First-principles data

formula  symmetry  functional  remark  mixing enthalpy with respect to P4/mmm La3ZnN and P4/mmm La3MnN [meV per atom]
ZnMnLa6N2  I4/mmm  DFT (r2SCAN)  doubtful: the cell and its end members may not have kept one structure  6.310